Simulation summary

an As dangling bond (backed by two Ga and one As) near the interface of Al2O3 on As-terminated GaAs(001) (1.2 Å into the GaAs from interface 1, the upper As-terminated (001) face of GaAs against Al2O3, total charge -1, reaction: As-H + H in a bond of the channel → bare As + H2) was studied in HSE06 hybrid DFT (remark: one path at one site in one model; the bonds that change differ from those named; not checked against measurements), where its energy of the initial state relative to the neutral dangling bond alone, H2 in the gas and an electron at the conduction edge of GaAs equals -1.19 eV and its energy of the final state relative to the neutral dangling bond alone, H2 in the gas and an electron at the conduction edge of GaAs equals -1.10 eV.
A N_O-S_O pair in ZnO (zinc monoxide) (charge 0, spin 1/2, about Cs symmetry, nucleus: Zn with 2 O at 1.95 Å, 1 N at 1.98 Å and 1 S at 2.26 Å, 1.98 Å from the atom with the most spin) was studied in HSE06 hybrid DFT (remark: the isotropic part lacks core polarization), where its ⁶⁷Zn isotropic hyperfine interaction A_iso equals -18.2 MHz and its ⁶⁷Zn anisotropic hyperfine constant b (A∥ = a + 2b) equals 6.38 MHz.